Computed values

[r2SCAN+rVV10] monoclinic LaSnTaO6 (P21/c, No. 14): density = 7.47 g/cm³, energy above competing phases = 51 meV/atom, cohesive energy = 6.66 eV/atom
[HSE] monoclinic Zn3Fe2SiS8 (P21, No. 4): computed band gap = 2.4 eV
[r2SCAN+U] orthorhombic NiGaCrO4 (Imma, No. 74): formation energy = -2.0 eV/atom
[r²SCAN] tetragonal K7Mg3Ru2Nb2O12F9 (P4/nmm, No. 129): largest atomic moment = 1.31 μB, magnetisation = 0.00 T, lead of parallel spins over the best other order = -126 meV per magnetic atom
[r2SCAN+U] monoclinic Sr2YCoO5 (P21, No. 4): density = 5.27 g/cm³, energy above competing phases = 52 meV/atom
[r²SCAN] monoclinic MnFeGe2 (Cm, No. 8): magnetic moment = 0.0 μB/atom
[r²SCAN] orthorhombic Nb2Fe (Imma, No. 74): magnetic moment = 0.4 μB/atom
[r2SCAN+rVV10] monoclinic Ga3S7 (Cc, No. 9): formation energy = -0.5 eV/atom